With SevenNet-l3i5 (machine-learned potential), we obtain for Cd2SnSiP4 (I-4) a formation energy of -0.18 eV per atom.

With DFT-PBEsol, we obtain for the Ti_V defect in Zr2V3Cr (R-3m) (substitution level 1/12) a DOS near E_F (about ±0.4 eV) of 1.423 states/eV per atom.